Ba2Sr5B4S13 (C2/c) by r2SCAN -> electron mass (along c) 2.6 m_e, electron mass (along a) 3.5 m_e, electron mass (along b) 11 m_e